ordered MgSn$_{0.5}$Ge$_{0.5}$O$_3$ in R3, no. 146, +1% (11-20) biaxial strain; DFT-PBE; energy relative to the unstrained cell 1.830 meV/atom; mean in-plane stress, positive in tension 3.001 GPa